First-principles data

At the r2SCAN level, AuNi4Sr (P-6m2) shows a ρ of 9.146 g/cc, an average nearest-neighbour interatomic distance of 2.557 Å, a unit-cell edge length a of 5.213 Å, a c-axis length of 4.006 Å and an average nearest-neighbor distance at the 6-coordinate Au site of 2.565 Å.
At the PET-MAD-S 1.6 (machine-learned potential) level, BeZnPb2As4 (P1) shows a shear modulus (VRH average) of 31.20 GPa, a VRH Young's modulus of 78.98 GPa, a largest normal-mode wavenumber at the simulation cell's Brillouin-zone center of 517.0 cm^-1, an energy per atom referenced to the I-42m atomic arrangement of 17.26 meV per atom, a Poisson's ratio (Hill) of 0.266 and a longitudinal sound speed in the polycrystalline material of 3.871 km s⁻¹.
According to PBEsol, GeO8SiZn4 (C2/m) (remark: doubtful) has a reciprocal of the direction-averaged inverse hole effective mass of 2.518 m_0.
At the HSE06 level, Cd4Fe5Mn (P4/mmm) shows an average DOS within approximately ±0.2 eV of the Fermi level of 0.418 states/eV per atom, a spin polarization P close to the Fermi level of -39.03 % and a max. atomic spin moment m_s of 3.232 μ_B.